Calculated properties

Co4FePtNi12 [P-1] (uniaxial strain ε = +1% along [100]) was studied in EAM (force field), where its strain energy per atom equals 0.696 meV/atom and its uniaxial tensile stress (negative in compression) equals 2.020 GPa.
Rb2TiWN4 [I-4] was studied in r²SCAN, where its atomic volume equals 18.6 A^3/atom.
GaAl3BP5 [R3m] (+1% biaxial strain in the (10-10) plane) was studied in HSE, where its theoretical band gap equals 1.79 eV.
B1 NpTe was studied in OFR2, where its electronic density of states near the Fermi level (within about 0.2 eV) equals 2.442 states/eV per atom, its mean magnitude of the group velocity on the Fermi surface equals 1.231 10⁵ m/s, its DOS spin polarization near EF equals 80.51 % and its maximum spin magnetic moment on a single atom equals 4.103 μB.